Relaxed structures from a DFT study of Si on C's site near the interface of SiO2 on 4H-SiC(1-100)

They can include metastable forms and reference structures, such as a clean host or a free molecule. Learned potentials proposed many of the starting structures, and made any amorphous part.

A periodic cell (C79H4O69Si113, charge +1, net moment 1 μB), relaxed in r2SCAN:
265
Lattice="12.3112 0 0 0 10.0772 0 -0.1149 0.7693 25.09" pbc="T T T"
C 4.587 7.233 0.147
Si 7.612 5.2 0.187
Si 4.519 5.322 0.178
C 7.746 7.106 0.181
C 1.471 7.218 0.217
H 3.017 10.077 0.157
Si 10.729 5.182 0.35
Si 1.466 5.328 0.303
C 10.726 7.074 0.36
Si 6.146 7.817 1.035
Si 6.078 2.736 1.13
Si 12.277 2.691 1.145
Si 3.014 2.826 1.132
C 6.061 4.622 1.057
C 9.134 4.585 1.137
Si 3.035 7.809 1.109
C 6.148 9.7 1.146
Si 9.165 2.74 1.218
C 12.282 4.578 1.167
C 3.02 4.72 1.184
Si 9.193 7.803 1.177
Si 12.262 7.802 1.165
C 3.024 9.678 1.182
C 9.171 9.699 1.164
C 12.215 9.68 1.178
Si 1.478 0.242 2.022
Si 4.574 0.251 2.007
C 1.508 2.134 2.025
C 4.538 2.149 2.008
Si 7.644 0.238 2.075
Si 10.701 0.232 2.078
C 7.614 2.134 2.065
C 10.723 2.127 2.064
C 6.125 7.168 2.842
Si 3.023 5.304 2.94
Si 6.089 5.269 2.872
Si 9.15 5.263 2.915
Si 12.252 5.251 2.935
C 3.027 7.192 2.905
C 9.177 7.16 2.936
C 12.256 7.152 2.93
Si 1.486 2.761 3.802
Si 4.552 2.765 3.793
Si 7.626 2.761 3.824
Si 10.713 2.757 3.823
C 1.481 4.65 3.824
C 7.615 4.649 3.816
C 10.694 4.644 3.815
C 4.565 4.657 3.806
Si 1.482 7.804 3.801
Si 4.578 7.808 3.765
Si 7.636 7.79 3.799
Si 10.715 7.786 3.818
C 1.473 9.69 3.805
C 4.571 9.696 3.793
C 7.641 9.678 3.838
C 10.706 9.675 3.841
Si 3.021 0.244 4.675
Si 6.099 0.245 4.696
Si 9.174 0.238 4.722
Si 12.249 0.242 4.699
C 3.021 2.138 4.689
C 6.09 2.14 4.697
C 9.172 2.137 4.72
C 12.253 2.138 4.697
Si 1.459 5.289 5.583
Si 4.561 5.29 5.577
Si 7.618 5.286 5.603
Si 10.689 5.285 5.591
C 1.47 7.183 5.587
C 4.563 7.186 5.562
C 7.63 7.176 5.587
C 10.702 7.175 5.598
Si 3.015 7.813 6.449
Si 3.013 2.769 6.452
Si 6.097 2.771 6.462
Si 9.173 2.766 6.494
Si 12.239 2.772 6.46
C 3.007 4.658 6.451
C 6.08 4.659 6.511
C 9.159 4.656 6.512
C 12.223 4.66 6.476
Si 6.095 7.805 6.463
Si 9.166 7.802 6.483
Si 12.237 7.807 6.476
C 3.013 9.701 6.46
C 6.099 9.693 6.475
C 9.175 9.691 6.5
C 12.242 9.695 6.478
Si 1.466 0.261 7.34
Si 4.556 0.258 7.329
C 1.462 2.154 7.336
C 4.564 2.151 7.329
Si 7.635 0.247 7.369
Si 10.714 0.251 7.378
C 7.629 2.144 7.375
C 10.721 2.151 7.39
Si 2.972 5.293 8.202
Si 12.206 5.295 8.249
C 3.001 7.192 8.238
C 6.091 7.183 8.249
Si 6.062 5.298 8.299
Si 9.157 5.292 8.301
C 9.161 7.183 8.272
C 12.222 7.186 8.265
Si 1.444 2.784 9.093
Si 4.563 2.777 9.081
Si 7.637 2.768 9.145
C 1.428 4.669 9.102
Si 1.451 7.837 9.113
Si 4.556 7.824 9.099
C 1.45 9.715 9.121
C 4.558 9.704 9.099
Si 10.726 2.779 9.171
C 4.483 4.658 9.163
C 7.601 4.655 9.201
C 10.702 4.67 9.224
Si 7.624 7.8 9.15
Si 10.689 7.811 9.169
C 7.637 9.69 9.152
C 10.719 9.699 9.162
C 3.014 2.107 9.851
C 9.18 2.122 10.016
C 6.087 2.159 10.022
Si 3.009 10.308 9.953
Si 6.088 10.325 9.997
Si 9.184 10.315 10.041
C -0.037 2.184 10.097
Si 12.242 10.355 10.06
Si 1.521 5.396 10.846
Si 3.905 5.39 10.825
C 4.521 7.23 10.876
C 7.621 7.175 10.941
C 1.435 7.279 10.907
Si 7.671 5.287 10.977
Si 10.78 5.322 11.031
C 10.675 7.207 10.986
Si 3.082 2.678 11.544
Si 3.01 7.895 11.722
C 3.005 9.73 11.748
Si 6.137 2.675 11.816
Si 9.249 2.702 11.775
C 9.228 4.589 11.832
Si 6.087 7.818 11.796
Si 12.218 7.872 11.794
C 6.092 9.694 11.759
C 9.206 9.71 11.837
Si -0.001 2.858 11.906
Si 9.134 7.843 11.864
C 12.244 9.73 11.86
C 0.073 4.752 11.972
C 6.511 4.499 12.257
C 4.519 2.108 12.596
C 1.624 2.207 12.609
Si 4.55 10.301 12.638
Si 1.503 10.373 12.642
C 7.694 2.059 12.69
C 10.767 2.154 12.714
Si 7.64 10.284 12.674
Si 4.881 4.975 12.769
Si 10.733 10.359 12.799
O 3.283 7.33 13.236
O 9.039 4.819 13.296
O 12.207 7.217 13.305
O 6.266 7.427 13.432
O 8.877 7.505 13.473
H 10.658 2.559 13.729
Si 0.198 5.643 13.671
Si 7.56 4.274 13.775
O 2.084 2.709 13.918
O 7.595 2.651 14.036
H 4.536 9.832 14.04
Si 3.725 2.811 14.104
O 4.235 4.381 14.115
O 7.524 9.645 14.172
O 1.537 9.975 14.204
O 1.695 5.669 14.313
Si 7.564 8.018 14.318
O 10.728 9.891 14.371
Si 2.614 6.964 14.684
O 11.565 5.158 14.895
O 6.817 4.988 15.002
O 4.157 2.091 15.44
Si 1.635 8.928 15.447
O 3.823 6.54 15.662
O 7.58 7.712 15.899
O 0.132 8.584 15.949
Si 11.073 9.452 15.903
Si 11.652 4.688 16.449
O 11.204 3.133 16.493
O 2.539 9.72 16.537
Si 6.588 4.762 16.605
O 9.869 8.624 16.556
O 11.378 0.624 16.864
Si 4.453 2.56 16.956
O 5.846 3.372 16.978
O 0.861 4.791 17.047
O 8.101 4.654 17.092
Si 4.502 6.977 17.059
O 4.848 8.583 17.058
O 5.783 6.011 17.241
Si 8.449 8.223 17.219
O 3.302 3.603 17.404
O 10.617 5.491 17.397
Si 11.796 2.013 17.504
O 1.09 2.255 17.647
Si 3.798 9.753 17.558
O 4.478 1.142 17.732
Si 1.768 3.721 17.893
O 7.744 9.493 17.99
Si 9.146 5.375 18.078
O 8.647 6.939 18.231
O 3.414 6.783 18.251
O 11.205 2.205 18.987
O 3.24 9.332 19.014
O 9.129 4.343 19.338
O 1.808 4.149 19.439
Si 3.383 7.801 19.532
Si 8.047 10.13 19.501
O 9.63 9.727 19.567
O 7.953 1.729 19.78
O 4.854 7.67 20.173
O 11.699 8.049 20.303
Si 8.651 3.166 20.395
O 2.095 7.468 20.415
O 7.046 9.255 20.493
Si 11.361 2.08 20.598
Si 10.709 9.293 20.696
Si 1.222 4.253 20.937
O 11.621 10.606 20.992
O 0.397 5.652 21.077
Si 0.621 7.26 21.05
Si 6.137 8.01 21.095
O 9.953 2.617 21.186
O 0.241 2.992 21.183
O 6.958 6.618 21.266
O 7.842 4.107 21.487
O 9.696 8.94 21.898
O 2.485 4.132 21.97
Si 7.836 5.596 22.184
O 9.262 6.403 22.366
O 0.638 7.895 22.525
O 5.49 8.33 22.536
Si 9.382 7.888 23.051
O 2.925 8.989 23.09
Si 2.758 4.528 23.509
Si 1.389 8.81 23.611
Si 4.462 8.95 23.595
O 7.324 5.453 23.729
O 0.739 10.319 23.66
O 4.958 10.516 23.712
O 7.627 0.939 23.843
O 4.1 5.449 23.764
O 10.473 0.905 23.871
O 1.461 5.439 23.902
O 8.001 8.258 23.875
H 10.666 5.516 24.037
O 10.655 8.152 24.03
Si 11.965 1.069 24.544
Si 6.15 1.156 24.537
Si 9.051 1.249 24.583
O 2.862 3.284 24.584
O 5.935 2.766 24.741
O -0.109 2.689 24.757
O 9.06 2.871 24.806

A periodic cell (C79H4O69Si113, charge +2), relaxed in HSE06:
265
Lattice="12.3112 0 0 0 10.0772 0 -0.1149 0.7693 25.09" pbc="T T T"
Si 7.622 5.187 0.209
Si 4.524 5.308 0.198
C 7.759 7.093 0.202
C 1.485 7.206 0.243
C 4.598 7.219 0.172
H 3.028 10.058 0.182
Si 1.478 5.317 0.329
Si 10.746 5.17 0.375
C 10.739 7.062 0.374
Si 6.089 2.72 1.149
Si 3.024 2.815 1.148
C 6.069 4.606 1.077
Si 3.048 7.792 1.133
Si 6.16 7.799 1.056
Si 9.181 2.725 1.238
Si 12.292 2.676 1.169
C 9.15 4.57 1.157
C 12.299 4.563 1.196
C 3.03 4.707 1.21
Si 9.209 7.786 1.198
Si 12.277 7.787 1.184
C 3.036 9.661 1.207
C 6.161 9.683 1.17
C 9.187 9.682 1.19
C 12.23 9.666 1.204
Si 1.492 0.227 2.045
Si 4.586 0.235 2.024
C 4.546 2.133 2.025
Si 7.659 0.221 2.089
Si 10.717 0.217 2.096
C 1.522 2.119 2.05
C 7.628 2.117 2.078
C 10.739 2.111 2.084
Si 9.175 5.247 2.928
Si 6.101 5.252 2.887
C 3.042 7.175 2.93
C 6.139 7.151 2.863
Si 12.278 5.235 2.959
Si 3.036 5.288 2.963
C 9.2 7.142 2.955
C 12.278 7.135 2.951
Si 1.502 2.746 3.822
Si 4.562 2.748 3.804
Si 7.644 2.743 3.827
Si 10.733 2.741 3.835
C 4.574 4.639 3.829
C 7.636 4.631 3.817
C 10.724 4.628 3.836
Si 1.502 7.785 3.822
Si 4.593 7.79 3.779
Si 7.655 7.772 3.805
Si 10.738 7.768 3.83
C 1.489 9.673 3.829
C 4.584 9.678 3.811
C 7.658 9.66 3.849
C 1.503 4.635 3.868
C 10.725 9.657 3.858
Si 3.035 0.227 4.689
Si 6.115 0.227 4.695
Si 9.191 0.222 4.723
Si 12.266 0.225 4.712
C 3.033 2.123 4.713
C 6.104 2.12 4.695
C 9.191 2.118 4.721
C 12.27 2.122 4.72
Si 1.494 5.271 5.632
Si 4.573 5.272 5.595
Si 7.65 5.269 5.585
Si 10.729 5.268 5.605
C 1.495 7.164 5.617
C 4.581 7.167 5.58
C 7.654 7.159 5.59
C 10.732 7.156 5.612
Si 6.117 2.75 6.445
Si 9.195 2.75 6.482
Si 3.025 2.757 6.47
Si 12.254 2.754 6.478
C 3.035 4.646 6.536
C 6.109 4.636 6.477
C 9.195 4.638 6.493
C 12.262 4.641 6.535
Si 3.041 7.788 6.472
Si 6.121 7.789 6.455
Si 9.191 7.787 6.475
Si 12.26 7.785 6.489
C 3.027 9.679 6.48
C 6.117 9.676 6.475
C 9.194 9.675 6.498
C 12.258 9.674 6.495
Si 1.479 0.237 7.347
Si 4.577 0.237 7.32
C 4.577 2.131 7.321
Si 7.655 0.233 7.353
Si 10.725 0.237 7.376
C 1.472 2.135 7.363
C 7.65 2.125 7.351
C 10.732 2.136 7.401
Si 6.121 5.273 8.228
C 6.131 7.161 8.235
Si 3.039 5.28 8.319
Si 9.199 5.278 8.258
Si 12.246 5.274 8.314
C 3.039 7.171 8.281
C 9.19 7.168 8.26
C 12.243 7.161 8.286
Si 1.437 2.758 9.115
Si 4.604 2.762 9.053
Si 7.656 2.757 9.103
C 7.652 4.644 9.104
Si 1.47 7.787 9.12
Si 4.617 7.79 9.1
Si 7.659 7.797 9.132
C 1.455 9.674 9.137
C 4.587 9.667 9.094
C 7.658 9.681 9.134
Si 10.719 2.767 9.177
C 4.598 4.646 9.2
C 10.711 4.657 9.247
Si 10.699 7.798 9.166
C 10.721 9.687 9.159
C 1.492 4.64 9.255
C 3.028 2.069 9.823
C 6.095 2.119 9.946
Si 3.033 10.229 9.911
C 9.174 2.13 10.023
Si 6.116 10.315 9.969
Si 9.187 10.325 10.032
C -0.045 2.159 10.116
Si 12.233 10.33 10.05
Si 7.679 5.281 10.843
C 1.463 7.205 10.926
C 4.662 7.224 10.905
C 7.661 7.182 10.918
Si 1.346 5.305 11.04
Si 4.813 5.322 10.975
C 10.669 7.203 10.981
Si 10.667 5.316 11.052
Si 3.019 2.303 11.538
Si 3.066 7.814 11.646
Si 6.081 2.733 11.679
C 6.117 9.734 11.744
Si 9.182 2.735 11.79
C 9.108 4.614 11.824
Si 12.207 7.835 11.788
Si 6.175 7.869 11.808
C 3.028 9.659 11.761
C 9.183 9.747 11.825
C 12.213 9.691 11.84
Si 12.223 2.824 11.919
C 6.281 4.589 11.857
Si 9.138 7.876 11.859
C 12.174 4.722 12.039
C 4.489 2.125 12.541
Si 3.172 5.2 12.519
C 1.559 2.15 12.622
C 7.581 2.157 12.632
Si 1.46 10.279 12.604
Si 4.589 10.296 12.629
C 10.699 2.135 12.727
Si 7.626 10.374 12.667
Si 10.696 10.346 12.798
O 3.183 6.901 13.124
O 8.692 4.962 13.187
O 12.154 7.21 13.307
O 6.334 7.535 13.43
Si 7.144 4.471 13.549
O 8.923 7.603 13.479
H 10.622 2.533 13.749
Si 0.004 5.634 13.715
O 3.733 4.434 13.832
O 2.032 2.481 13.93
O 7.282 2.852 13.868
Si 3.656 2.831 14.034
H 4.559 9.876 14.045
O 7.554 9.751 14.171
O 1.527 9.9 14.154
Si 7.609 8.123 14.316
O 1.517 5.628 14.37
O 10.728 9.88 14.365
Si 2.5 6.879 14.743
O 6.463 5.049 14.875
O 11.404 5.192 14.957
O 4.256 2.275 15.364
Si 1.594 8.917 15.43
O 3.72 6.497 15.686
O 7.585 7.795 15.883
O 0.107 8.54 15.916
Si 11.062 9.445 15.902
O 11.186 3.114 16.484
Si 11.578 4.679 16.5
Si 6.513 4.832 16.492
O 2.503 9.702 16.495
O 9.862 8.657 16.591
O 11.446 0.615 16.825
O 8.072 4.8 16.829
Si 4.453 2.64 16.925
O 5.839 3.451 17.017
Si 4.459 7.006 17.048
O 4.798 8.606 16.968
O 0.8 4.8 17.061
O 5.749 6.069 17.203
Si 8.427 8.256 17.231
O 3.264 3.639 17.36
Si 11.802 2.006 17.493
O 10.559 5.451 17.473
Si 3.78 9.784 17.503
O 4.441 1.179 17.611
O 1.086 2.275 17.642
Si 1.743 3.744 17.896
Si 9.026 5.376 17.998
O 7.722 9.511 18.011
O 3.39 6.845 18.25
O 8.586 6.946 18.205
O 11.193 2.183 18.96
O 3.268 9.389 18.974
O 8.866 4.295 19.195
O 1.818 4.165 19.437
Si 3.372 7.866 19.53
Si 8.009 10.131 19.532
O 9.589 9.735 19.608
O 7.882 1.716 19.808
O 4.828 7.704 20.182
O 11.689 8.104 20.343
Si 8.555 3.177 20.361
O 2.07 7.574 20.393
O 7.016 9.251 20.511
Si 11.321 2.124 20.577
Si 10.677 9.328 20.737
Si 1.218 4.28 20.934
O 11.555 10.663 21.024
O 9.913 2.708 21.099
O 0.201 3.044 21.146
O 0.428 5.698 21.053
Si 0.62 7.309 21.058
Si 6.111 8.011 21.114
O 6.927 6.621 21.287
O 7.807 4.127 21.483
O 9.682 8.946 21.94
O 2.461 4.133 21.987
Si 7.81 5.602 22.2
O 9.237 6.405 22.381
O 0.658 7.894 22.55
O 5.474 8.323 22.555
Si 9.373 7.878 23.079
O 2.932 8.998 23.13
Si 2.752 4.52 23.528
Si 1.4 8.806 23.64
Si 4.467 8.947 23.626
O 0.744 10.309 23.69
O 4.975 10.505 23.742
O 4.094 5.437 23.787
O 7.323 5.448 23.751
O 7.642 0.929 23.877
O 10.486 0.895 23.905
O 1.462 5.431 23.931
O 8.002 8.244 23.918
H 10.684 5.508 24.06
O 10.648 8.123 24.057
Si 6.165 1.144 24.563
Si 11.976 1.059 24.572
Si 9.065 1.238 24.612
O 2.862 3.28 24.604
O -0.094 2.674 24.787
O 5.945 2.749 24.767
O 9.078 2.857 24.831

A periodic cell (C79H4O69Si113, charge +2), relaxed in HSE06:
265
Lattice="12.3112 0 0 0 10.0772 0 -0.1149 0.7693 25.09" pbc="T T T"
Si 7.619 5.186 0.206
Si 4.521 5.309 0.199
C 7.756 7.092 0.201
C 1.481 7.207 0.242
C 4.595 7.22 0.176
H 3.025 10.059 0.185
Si 1.474 5.319 0.329
Si 10.741 5.17 0.376
C 10.736 7.062 0.376
Si 3.02 2.815 1.149
C 6.066 4.606 1.076
Si 3.044 7.793 1.136
Si 6.157 7.8 1.058
Si 6.085 2.72 1.15
Si 9.175 2.725 1.238
Si 12.288 2.676 1.168
C 9.143 4.569 1.155
C 12.296 4.563 1.195
C 3.027 4.708 1.209
Si 9.204 7.785 1.199
Si 12.273 7.788 1.186
C 3.032 9.661 1.209
C 6.157 9.683 1.173
C 9.181 9.682 1.192
C 12.226 9.666 1.206
Si 1.488 0.226 2.047
Si 4.583 0.235 2.027
C 1.518 2.118 2.049
C 4.543 2.133 2.026
Si 7.653 0.222 2.093
Si 10.712 0.216 2.098
C 7.621 2.117 2.08
C 10.733 2.11 2.08
Si 9.166 5.247 2.926
Si 6.097 5.253 2.887
C 3.039 7.174 2.931
C 6.136 7.151 2.864
Si 12.273 5.235 2.958
Si 3.033 5.288 2.963
C 9.194 7.142 2.957
C 12.275 7.135 2.953
Si 1.498 2.744 3.82
Si 4.558 2.748 3.805
Si 7.636 2.744 3.831
Si 10.726 2.739 3.83
C 4.571 4.639 3.829
C 7.628 4.631 3.82
C 10.715 4.627 3.826
Si 1.499 7.784 3.825
Si 4.59 7.79 3.781
Si 7.65 7.773 3.809
Si 10.734 7.768 3.832
C 1.485 9.671 3.831
C 4.58 9.678 3.814
C 1.5 4.633 3.864
C 7.652 9.66 3.854
C 10.72 9.656 3.859
Si 3.031 0.225 4.694
Si 6.108 0.229 4.703
Si 9.186 0.221 4.725
Si 12.261 0.222 4.713
C 3.029 2.122 4.711
C 6.097 2.122 4.702
C 9.185 2.118 4.719
C 12.262 2.118 4.71
Si 1.49 5.269 5.627
Si 4.569 5.272 5.596
Si 7.639 5.27 5.591
Si 10.717 5.266 5.589
C 1.494 7.162 5.62
C 4.58 7.166 5.582
C 7.649 7.16 5.595
C 10.728 7.155 5.613
Si 9.188 2.749 6.478
Si 12.244 2.746 6.465
Si 3.02 2.753 6.469
Si 6.105 2.752 6.456
C 3.034 4.644 6.534
C 6.097 4.639 6.492
C 9.188 4.638 6.487
C 12.246 4.636 6.504
Si 3.041 7.788 6.474
Si 6.116 7.793 6.462
Si 9.188 7.788 6.478
Si 12.258 7.784 6.491
C 3.026 9.677 6.484
C 6.108 9.68 6.484
C 9.188 9.675 6.502
C 12.254 9.67 6.497
Si 4.567 0.244 7.337
C 1.462 2.117 7.342
C 4.565 2.14 7.335
C 7.644 2.128 7.349
Si 7.649 0.236 7.357
Si 10.722 0.233 7.379
C 10.724 2.132 7.394
Si 1.477 10.299 7.355
Si 6.109 5.28 8.25
C 6.128 7.169 8.246
Si 3.036 5.281 8.314
Si 9.194 5.278 8.25
Si 12.22 5.27 8.266
C 3.047 7.17 8.283
C 9.192 7.168 8.264
C 12.248 7.158 8.291
Si 1.422 2.732 9.082
Si 4.575 2.765 9.078
Si 7.649 2.762 9.101
C 7.653 4.65 9.105
Si 1.488 7.775 9.13
Si 4.617 7.812 9.11
Si 7.662 7.805 9.135
C 4.572 9.685 9.113
C 7.652 9.687 9.139
Si 10.713 2.759 9.168
C 1.447 4.626 9.163
C 10.705 4.652 9.231
Si 10.704 7.795 9.171
C 1.461 9.66 9.154
C 10.719 9.681 9.164
C 4.581 4.659 9.254
C 2.995 2.082 9.849
C 6.092 2.131 9.94
C 9.167 2.129 10.015
Si 3.021 10.258 9.964
Si 6.109 10.331 9.975
Si 9.185 10.324 10.033
C 12.254 2.141 10.101
Si 12.237 10.309 10.059
Si 7.727 5.295 10.84
Si 1.288 5.248 10.89
C 1.51 7.118 10.944
C 4.692 7.245 10.916
C 7.676 7.198 10.924
Si 10.681 5.307 11.039
Si 4.904 5.388 11.016
C 10.689 7.192 10.992
Si 2.89 2.602 11.527
Si 6.074 2.754 11.667
O 2.495 4.345 11.732
Si 3.096 7.769 11.686
Si 9.18 2.727 11.779
C 9.145 4.609 11.825
Si 12.24 7.802 11.799
Si 6.189 7.912 11.814
C 3.025 9.625 11.797
C 9.184 9.745 11.827
C 6.104 9.775 11.76
Si 12.218 2.778 11.912
C 6.362 4.596 11.852
Si 9.152 7.878 11.863
C 12.231 9.657 11.851
C 12.202 4.692 11.993
C 4.429 2.237 12.478
C 1.52 2.07 12.633
C 7.575 2.162 12.628
Si 1.472 10.269 12.643
Si 4.552 10.392 12.619
C 10.686 2.117 12.717
Si 7.626 10.385 12.669
Si 10.704 10.327 12.794
Si 3.64 5.106 12.859
O 8.745 4.96 13.194
O 3.238 6.836 13.197
O 12.231 7.155 13.314
O 6.337 7.551 13.434
Si 7.199 4.463 13.548
O 8.929 7.605 13.486
H 10.623 2.515 13.739
Si 0.064 5.565 13.675
O 2.036 2.614 13.887
O 7.324 2.852 13.877
Si 3.654 3.017 13.962
H 4.568 10.038 14.055
O 1.524 9.837 14.188
O 7.568 9.762 14.175
O 1.591 5.511 14.33
Si 7.617 8.137 14.318
O 10.735 9.87 14.367
Si 2.474 6.82 14.776
O 6.442 5.027 14.854
O 11.462 5.142 14.925
O 4.284 2.547 15.309
Si 1.556 8.859 15.456
O 3.703 6.38 15.699
O 7.583 7.796 15.884
O 0.068 8.475 15.923
Si 11.059 9.436 15.902
O 11.217 3.092 16.48
Si 11.609 4.656 16.479
Si 6.535 4.826 16.481
O 2.45 9.637 16.534
O 9.843 8.69 16.603
O 11.503 0.593 16.817
O 8.101 4.816 16.779
Si 4.475 2.686 16.902
O 4.777 8.574 16.873
O 0.828 4.79 17.049
Si 4.459 6.976 17.029
O 5.883 3.453 17.056
O 5.765 6.064 17.186
Si 8.419 8.257 17.235
O 4.444 1.165 17.439
O 3.3 3.649 17.428
O 10.58 5.44 17.434
Si 3.79 9.765 17.444
Si 11.838 1.988 17.49
O 1.121 2.269 17.642
Si 1.762 3.742 17.91
Si 9.048 5.372 17.966
O 7.701 9.498 18.026
O 3.405 6.859 18.246
O 8.603 6.937 18.192
O 11.225 2.17 18.954
O 3.369 9.414 18.954
O 8.868 4.286 19.156
O 1.807 4.173 19.445
Si 3.396 7.889 19.521
Si 8 10.134 19.537
O 9.583 9.747 19.611
O 7.872 1.722 19.797
O 4.833 7.689 20.197
Si 8.553 3.182 20.338
O 11.688 8.12 20.333
O 2.067 7.633 20.357
O 7.011 9.261 20.525
Si 11.326 2.13 20.573
Si 10.673 9.338 20.737
Si 1.214 4.295 20.942
O 0.448 5.725 21.045
Si 0.629 7.336 21.043
O 11.552 10.672 21.031
O 9.911 2.713 21.073
Si 6.115 8.014 21.127
O 0.189 3.064 21.154
O 6.938 6.629 21.29
O 7.814 4.138 21.459
O 9.682 8.946 21.94
O 2.459 4.137 21.99
Si 7.819 5.604 22.197
O 9.246 6.405 22.381
O 0.666 7.91 22.538
O 5.476 8.322 22.566
Si 9.377 7.879 23.08
O 2.933 9.002 23.133
Si 2.751 4.523 23.531
Si 1.4 8.812 23.642
Si 4.466 8.949 23.633
O 7.327 5.444 23.746
O 0.743 10.314 23.692
O 4.972 10.507 23.744
O 4.092 5.44 23.788
O 7.638 0.927 23.878
O 10.481 0.895 23.908
O 1.459 5.434 23.93
O 8.005 8.243 23.917
H 10.679 5.508 24.061
O 10.652 8.123 24.058
Si 6.162 1.144 24.566
Si 11.972 1.06 24.575
Si 9.059 1.237 24.615
O 2.86 3.281 24.604
O -0.098 2.675 24.786
O 5.942 2.75 24.767
O 9.07 2.856 24.831
